Computed values

| Formula | Symmetry | Method | Remark | Result |
|---|---|---|---|---|
| calcium ferrite-type In$_{2}$SrO$_{4}$ | - | G0W0 from r2SCAN | - | theoretical direct–fundamental quasiparticle gap difference (G₀W₀, electron–hole interaction neglected) 0.05 eV |
| monoclinic MoTaCa$_{2}$O$_{6}$ | P2$_{1}$/m, #11 | r2SCAN+U+rVV10 | - | G-modulus 88 GPa; Young's modulus 225 GPa |
| KNaLaNbO5 | P4/nmm | HSE06 | - | theoretical E$_{g}$ 5.1 eV |
| orthorhombic CuIrCa | Imma, #74 | r2SCAN, from the Fermi surface | - | average plasma frequency 4.19 eV |
| orthorhombic ZrLi$_{4}$O$_{4}$ | Cmcm, #63 | G0W0 with the Bethe-Salpeter equation (from r2SCAN) | - | lowest direct exciton energy (G0W0+BSE) 6.16 eV; theoretical electron–hole binding energy counted in the optical gap E$_{opt}$ 1.22 eV |
| monoclinic Al$_{2}$Cu$_{2}$Te$_{3}$Se | C2, #5 | r2SCAN+rVV10 | - | density 5.22 g/cm^3; decomposition energy (negative if stable) 13 meV/atom; cohesive energy E$_{c}$ 3.70 eV per atom |
| HoCu2Ge2 | I4/mmm | r2SCAN | - | ΔH$_{f}$ -0.5 eV per atom |
| hexagonal SnNi$_{5}$Pr | P6$_{3}$/mmc, #194 | r2SCAN | 4f moments left out; the magnetic order is undecided | net spin moment 0.0 μB per atom |